DFT results

tetragonal FeCo$_{3}$Al$_{2}$ (P4/mmm), (110) slab
functional: r2SCAN+rVV10
electron work function: 4.98 eV

rhombohedral MgSiF$_{6}$ (R$\bar{3}$)
functional: r²SCAN
density: 3.08 g/cm³
formation energy with respect to competing phases: -60 meV/atom
atomisation energy per atom: 5.07 eV/atom

orthorhombic AgZn$_{2}$F$_{5}$ (Cmcm)
functional: r2SCAN0
computed minimum vertical gap between the valence and conduction bands: 4.58 eV
density: 5.43 g/cm³
formation energy with respect to competing phases: 36 meV/atom

tetragonal CuGa$_{3}$As$_{2}$Te$_{2}$ (P$\bar{4}$m2)
functional: r²SCAN
logarithmic average frequency of the Eliashberg function α²F(ω) from r2SCAN with 0.05 doped holes per atom: 9.9 meV

Al4SiO8 (P-1)
functional: r²SCAN
net magnetic moment μ: 0.00 μB per atom

monoclinic Hg$_{3}$TeSe$_{2}$ (Cc)
functional: r2SCAN+rVV10
formation energy: -0.20 eV/atom

tetragonal Zn$_{2}$SiS$_{4}$ (I$\bar{4}$2m)
functional: B3LYP
net magnetic moment μ: 0.00 μB per atom

InF3 (R-3c)
functional: the Bethe-Salpeter equation for an X-ray absorption spectrum (on r2SCAN's bands)
BSE-calculated cross-section σ at the first peak of the fluorine K-edge NEXAFS spectrum: 1.30 Mb